Simulation summary

Within r2SCAN-D4//PBE0-D3(BJ), gaseous [NiI2]2 (remark: a ground state's spin is unsure) is found to have an energy of the quintet relative to the singlet of 9.5 kJ/mol.